Calculated properties

α-cristobalite SiO2(101) with 2.4 OSiMe3 and 2.4 OH per nm², C atom (in C3H9Si; bonded to 3 H and Si; one of 3 alike) of the adsorbed product of the step O-H* + SiMe3(NMe2) → O-SiMe3* + HNMe2, coverage 0.61 per nm² | r2SCAN ΔSCF on r2SCAN+rVV10 geometries (remark: its lab check passed, but had no case like this; one of several forms of this termination; the product may have lower forms) | C 1s binding energy (referenced to the vacuum level of the adsorbate-free surface, calibrated to one measured line): 288.82 eV
InN (P63mc), basal 90° Shockley partial, Burgers vector 1/3⟨1-100⟩, line along ⟨11-20⟩, glide plane (0001), lowest core structure found, dipole array with cores 12 Å apart | DFT-r2SCAN (remark: not checked against measurements) | minimum Voronoi atomic volume deviation from the bulk value in the N dislocation core: -32.1 % | maximum Voronoi volumetric strain of an atom at the N core, relative to bulk: 11.5 %
InGaZnO4 with an amorphous structure, O atom (bonded to 1 In, 1 Ga and 1 Zn; 2.99 Å from the defect) at interstitial H (charge -1; as a hydroxyl; nearest metals Zn at 2.2 Å, Zn at 2.4 Å, In at 2.8 Å, Ga at 2.9 Å and Zn at 3.1 Å) | LAK on r2SCAN geometries (remark: such values missed their lab check; a learned potential made the glass; metals trap two of the electrons, and in HSE06 such forms are almost never as stable as charge +1; includes a lasting rearrangement of the glass) | ¹⁷O NMR quadrupolar coupling parameter C_Q: 3.89 MHz
clean (110) surface of molybdenum, Mo(CO)6 adsorbed on a full inhibitor layer of trimethylamine (bound by NMe3 → C3H8N* + ½ H2; 3.3 per nm²), less one molecule per cell,, 1.54 nm² cell | r2SCAN+rVV10 | shortest oxygen–molybdenum distance, from the molecule to the surface: 2.22 Å | vertical distance of the precursor's Mo above the undisturbed layer's highest heavy atom: 2.1 Å | Bader charge of the adsorbate: -0.37 e
excess Cu atom in non-crystalline SiO2, charge +1, Fermi level at mid-gap, mean over cells' lowest sites | r2SCAN+rVV10 on r2SCAN geometries (remark: not checked against measurements; a learned potential made the glass) | solution energy referenced to bulk Cu: 1.97 eV | E_sol (ref. free Cu atom): -2.16 eV
Ti5Si3 (pentatitanium trisilicide) (#193), vacancy-assisted molybdenum migration, on Ti's site, paired with a vacancy of Ti | RPBE on r2SCAN geometries (remark: not checked against measurements) | solute–vacancy binding energy (positive = attractive): 0.05 eV
amorphous In-Ga oxide (In:Ga = 1:1), In atom (bonded to 5 O; to 6 O without the defect; 2.29 Å from the defect) at an O vacancy (charge +2; the missing O was bonded to 1 In and 2 Ga; nearest metals Ga at 1.8 Å, In at 2.3 Å, Ga at 2.7 Å, Ga at 2.8 Å and In at 3.2 Å) | LAK on r2SCAN geometries (remark: such values missed their lab check, which had only other elements; a learned potential made the glass; includes a lasting rearrangement of the glass) | ¹¹⁵In NMR quadrupolar coupling parameter C_Q: 366 MHz
Si3N4 (P63/m), cleavage through a sheet of interstitial H in the (10-10) plane, β-Si3N4-type structure, 9.06 H per nm² or 2 per primitive cell of the plane, neutral cell, cut between atomic planes 1.24 Å apart, with Si outermost on both sides, with H on the relaxed surface after cleaving | DFT-r2SCAN | net Bader charge of hydrogen, the lower of its 2 different values: -0.69 e | Bader charge on H (higher of 2 distinct values): 0.44 e | nearest H–N separation: 1.01 Å | H height above the topmost host atom (lower of 2 distinct values): 0.38 Å | greater of the 2 distinct heights of hydrogen above the outermost atom of the host: 1.47 Å | nearest H–Si separation: 1.48 Å